DFT results

## trigonal HfWC<sub>2</sub> (space group P-3m1), lattice parameters set to HfTaC<sub>2</sub> values
r²SCAN results
ρ<sub>0λ</sub> within the basal plane: 15.66 10⁻¹⁶ Ω m²
product of resistivity and electron mean free path along the c direction: 16.03 10⁻¹⁶ Ω m²

## hexagonal PdS (palladium monosulfide) (space group P6<sub>3</sub>/mmc), lattice parameters set to NiS values
PBEsol results
ρ<sub>0λ</sub> within the basal plane: 19.06 10⁻¹⁶ Ω m²
product of resistivity and electron mean free path along the c direction: 7.543 10⁻¹⁶ Ω m²

## InPd (space group P-6m2)
r²SCAN results
ρ<sub>0λ</sub> within the basal plane: 9.673 10⁻¹⁶ Ω m²
product of resistivity and electron mean free path along the c direction: 9.125 10⁻¹⁶ Ω m²

## trigonal MoAlN<sub>2</sub> (space group P3m1)
r²SCAN results
ρ<sub>0λ</sub> within the basal plane: 12.05 10⁻¹⁶ Ω m²
product of resistivity and electron mean free path along the c direction: 8.974 10⁻¹⁶ Ω m²

## HfTiCN (space group P4/mmm), on the lattice of HfZrCN
r²SCAN results
ρ<sub>0λ</sub> within the basal plane: 11.84 10⁻¹⁶ Ω m²
product of resistivity and electron mean free path along the c direction: 10.17 10⁻¹⁶ Ω m²

## tetragonal MoCu (space group P4/mmm)
LDA results
ρ<sub>0λ</sub> within the basal plane: 4.742 10⁻¹⁶ Ω m²
product of resistivity and electron mean free path along the c direction: 12.16 10⁻¹⁶ Ω m²

## Rb (space group Im-3m), +0.8% biaxial strain in the (001) plane
PBEsol results
ρ<sub>0λ</sub> within the basal plane: 24.86 10⁻¹⁶ Ω m²
product of resistivity and electron mean free path along the c direction: 25.05 10⁻¹⁶ Ω m²

## beta-LiAl (space group Fd-3m), +1% biaxial strain in the (001) plane
PBEsol results
ρ<sub>0λ</sub> within the basal plane: 29.41 10⁻¹⁶ Ω m²
product of resistivity and electron mean free path along the c direction: 39.91 10⁻¹⁶ Ω m²
E(ε) − E(0): 0.519 meV atom⁻¹
avg. in-plane stress (+ = tension): 0.563 GPa

## tetragonal RuNiSi<sub>4</sub> (space group P4/mmm)
PBEsol results
ρ<sub>0λ</sub> within the basal plane: 11.24 10⁻¹⁶ Ω m²
product of resistivity and electron mean free path along the c direction: 19.50 10⁻¹⁶ Ω m²
polycrystalline Poisson's ratio ν (Hill average): 0.368
longitudinal sound velocity v<sub>l</sub> (polycrystalline): 6.584 km/s
transverse elastic wave velocity in the polycrystal: 3.010 km/s
θ<sub>D</sub> from elastic constants: 420.4 K

## rhombohedral ZrVC (space group R3m), lattice parameters set to ZrTiC values
PBEsol results
ρ<sub>0λ</sub> within the basal plane: 11.40 10⁻¹⁶ Ω m²
product of resistivity and electron mean free path along the c direction: 9.481 10⁻¹⁶ Ω m²

## fluorite-type AuGa<sub>2</sub>, uniaxial strain ∥ [001]: +1.2%
PBEsol results
ρ<sub>0λ</sub> within the basal plane: 10.47 10⁻¹⁶ Ω m²
product of resistivity and electron mean free path along the c direction: 9.739 10⁻¹⁶ Ω m²
E(ε) − E(0): 0.078 meV atom⁻¹
uniaxial normal stress (compression negative): 0.230 GPa

## breithauptite (nickel monoantimonide), uniaxial strain ∥ [0001]: +3%
PBEsol results
ρ<sub>0λ</sub> within the basal plane: 9.310 10⁻¹⁶ Ω m²
product of resistivity and electron mean free path along the c direction: 10.07 10⁻¹⁶ Ω m²
E(ε) − E(0): 6.339 meV atom⁻¹
uniaxial normal stress (compression negative): 4.173 GPa

## tetragonal W<sub>2</sub>Al<sub>3</sub> (space group I4/mmm)
PBEsol results
ρ<sub>0λ</sub> within the basal plane: 11.26 10⁻¹⁶ Ω m²
product of resistivity and electron mean free path along the c direction: 14.75 10⁻¹⁶ Ω m²
polycrystalline Poisson's ratio ν (Hill average): 0.323

## rock-salt yttrium monosulphide, (001)-plane biaxial strain: -1.6%
r²SCAN results
ρ<sub>0λ</sub> within the basal plane: 9.699 10⁻¹⁶ Ω m²
product of resistivity and electron mean free path along the c direction: 10.27 10⁻¹⁶ Ω m²
E(ε) − E(0): 9.505 meV atom⁻¹
avg. in-plane stress (+ = tension): -4.699 GPa

## δ′-NbN (space group P63/mmc), +1% biaxial strain in the (0001) plane
r²SCAN results
ρ<sub>0λ</sub> within the basal plane: 27.26 10⁻¹⁶ Ω m²
product of resistivity and electron mean free path along the c direction: 19.11 10⁻¹⁶ Ω m²
E(ε) − E(0): 4.961 meV atom⁻¹
avg. in-plane stress (+ = tension): 7.285 GPa

## tetragonal TaAl<sub>2</sub> (space group I4/mmm)
r²SCAN results
ρ<sub>0λ</sub> within the basal plane: 9.051 10⁻¹⁶ Ω m²
product of resistivity and electron mean free path along the c direction: 7.565 10⁻¹⁶ Ω m²

## trigonal VMoCSi (space group P3m1)
r²SCAN results
ρ<sub>0λ</sub> within the basal plane: 10.83 10⁻¹⁶ Ω m²
product of resistivity and electron mean free path along the c direction: 14.04 10⁻¹⁶ Ω m²

## hexagonal Os (osmium) (space group P6<sub>3</sub>/mmc), (0001)-plane biaxial strain: +0.8%
PBEsol results
ρ<sub>0λ</sub> within the basal plane: 6.505 10⁻¹⁶ Ω m²
product of resistivity and electron mean free path along the c direction: 4.335 10⁻¹⁶ Ω m²
E(ε) − E(0): 5.293 meV atom⁻¹
avg. in-plane stress (+ = tension): 7.030 GPa

## cubic zirconium(III) nitride, ε<sub>biax</sub> = -3% in the (001) plane, all other strains zero
r²SCAN results
ρ<sub>0λ</sub> within the basal plane: 6.266 10⁻¹⁶ Ω m²
product of resistivity and electron mean free path along the c direction: 6.649 10⁻¹⁶ Ω m²
E(ε) − E(0): 50.65 meV atom⁻¹
avg. in-plane stress (+ = tension): -24.52 GPa

## rock-salt columbium carbide (space group Fm-3m), (001)-plane biaxial strain: -0.8%
PBEsol results
ρ<sub>0λ</sub> within the basal plane: 7.016 10⁻¹⁶ Ω m²
product of resistivity and electron mean free path along the c direction: 7.129 10⁻¹⁶ Ω m²
E(ε) − E(0): 3.432 meV atom⁻¹
avg. in-plane stress (+ = tension): -6.433 GPa

## tetragonal In (indium metal) (space group I4/mmm)
WC results
ρ<sub>0λ</sub> within the basal plane: 6.912 10⁻¹⁶ Ω m²
product of resistivity and electron mean free path along the c direction: 7.654 10⁻¹⁶ Ω m²

## hexagonal AlP<sub>2</sub> (space group P6/mmm)
r²SCAN results
ρ<sub>0λ</sub> within the basal plane: 4.802 10⁻¹⁶ Ω m²
product of resistivity and electron mean free path along the c direction: 8.610 10⁻¹⁶ Ω m²

## TaNbMoP3 (space group P-6)
PBEsol results
ρ<sub>0λ</sub> within the basal plane: 15.22 10⁻¹⁶ Ω m²
product of resistivity and electron mean free path along the c direction: 14.77 10⁻¹⁶ Ω m²
polycrystalline Poisson's ratio ν (Hill average): 0.244
longitudinal sound velocity v<sub>l</sub> (polycrystalline): 6.798 km/s
transverse elastic wave velocity in the polycrystal: 3.954 km/s
θ<sub>D</sub> from elastic constants: 529.1 K

## LiAg (space group P-6m2)
PBEsol results
ρ<sub>0λ</sub> within the basal plane: 8.539 10⁻¹⁶ Ω m²
product of resistivity and electron mean free path along the c direction: 10.82 10⁻¹⁶ Ω m²